wurtzite indium antimonide in No. 186
functional: PET-OMat-S+D3(BJ) (machine-learned potential)
bulk modulus: 38 GPa
experiment: InSb (zincblende, F-43m): bulk modulus = 47 GPa

hexagonal KMo2AgC2 in No. 187
functional: SevenNet-l3i5 (machine-learned potential)
bulk modulus: 95 GPa

cubic CaCd4La in No. 216
functional: PET-MAD-S 1.6 (machine-learned potential)
bulk modulus: 55 GPa

trigonal Ti2HfCN2 in No. 156
functional: PET-OMAD-S (machine-learned potential)
bulk modulus: 249 GPa